When a P–vacancy defect pair (P(Si)–V(Si)) in β-Si3N4 (charge state -3, Cs symmetry) is calculated with RPBE at r²SCAN's lattice (remark: further local modes may be missing), the minimum P-N bond distance at the defect site is 1.511 Å.